Calculated properties

Al6CuLa [P4/mmm, tetragonal] / DFT (r2SCAN) / crystal density 3.947 g/cm³ / average nearest-neighbor distance 2.634 angstrom / a-axis length 4.338 angstrom / unit-cell parameter c 8.145 angstrom / average of the 8 shortest interatomic distances from the Cu site 2.546 angstrom
In5Cu [P4/mmm, tetragonal] / DFT (PBEsol) / crystal density 7.832 g/cm³ / average nearest-neighbor distance 2.987 angstrom / a-axis length 3.170 angstrom / unit-cell parameter c 13.45 angstrom / average of the 12 shortest interatomic distances from the Cu site 2.925 angstrom